Within PBEsol+D3, InSbSe$_{3}$ [#160] (under biaxial strain of -0.75% in the (0001) plane) (remark: doubtful) is found to have an electron effective mass of 0.20 m_e.

Within HSE06@PBE, HfS$_{2}$Se$_{2}$Sn [#156] (under biaxial strain of +1% in the (0001) plane) is found to have a computed band gap of 1.0 eV.

Within DFT (LDA), BiCs$_{2}$F$_{6}$In [#225] is found to have a hole mass (harmonic mean over directions) of 0.247 m_e.

In$_{4}$Pt [#229] was studied in DFT (LDA), where its shear modulus (Hill average) equals 29.77 GPa, its Young's modulus (Hill average) equals 79.22 GPa, its elastic constant C11 equals 110.2 GPa, its elastic constant C12 equals 61.80 GPa, its elastic constant C44 equals 34.19 GPa and its Poisson's ratio (Hill average) equals 0.331.

cubic perovskite CsCdF3 [Pm-3m] (-1.6% biaxial strain in the (001) plane) was studied in DFT-HSE06, where its computed smallest direct gap equals 6.870 eV.

TaMoSn2S8 [Pmm2] (+1% biaxial strain in the (010) plane) was studied in rev-vdW-DF2 (remark: doubtful: it relaxed to a cell whose proportions differ from the given one's by over 8%), where its volume equals 22 Å³/atom.

GaIn$_{2}$O$_{6}$Sc [#146] (+2% axial strain in the [1$\bar{1}$00] direction) was studied in GW (G0W0@PBE), where its computed smallest direct gap equals 3.949 eV.

Within DFT-PBE, Co$_{2}$Dy$_{12}$In$_{3}$ [#139] is found to have a formation energy of -0.3 eV/atom.

AlLaLu$_{2}$O$_{6}$ [#38] was studied in PW91 (remark: doubtful: it includes the strain energy of another functional's geometry), where its formation energy equals -3.3 eV/atom.

Within DFT-PBE, S$_{2}$SeZn$_{3}$ [#156] is found to have a lowest optical phonon at the zone centre (negative if imaginary) of 53.50 cm⁻¹, a mean electronic relative permittivity of 6.391 and a long-wavelength refractive index (mean over directions) of 2.528.

Within DFT-PBE, CoNi$_{2}$Si$_{6}$ [#164] is found to have a formation energy of -0.4 eV/atom.

Cr [Im-3m] was studied in DFT-PBEsol, where its bulk modulus equals 284 GPa. Measurements on Cr (Im-3m) find a bulk modulus of 160.2 GPa.

CuLi$_{2}$NaO$_{2}$ [#107] was studied in MACE-MPA-0 (machine-learned potential), where its elastic constant C44 equals 18.30 GPa, its Poisson's ratio (Hill average) equals 0.294, its longitudinal speed of sound in a polycrystal equals 5.686 km/s, its transverse speed of sound in a polycrystal equals 3.070 km/s and its elastic Debye temperature equals 444.2 K.

Within DFT-PBE, Ba$_{3}$HfO$_{9}$Ti$_{2}$ [#38] (+1% axial strain in the [001] direction) is found to have a longest distance from Hf to its first shell of neighbours of 2.188 Å and a mean transverse strain of -0.118 %.

An atomically thin sheet of HfSe$_{6}$TiZr (-0.75% in-plane biaxial strain) was studied in DFT-HSE06 (remark: doubtful: the step to a band edge, which was taken from another method's bands, may not hold here), where its ionization potential equals 5.6 eV.

Al$_{3}$As$_{7}$Ga$_{4}$ [#160] was studied in DFT (LDA), where its formation energy equals -0.4 eV/atom.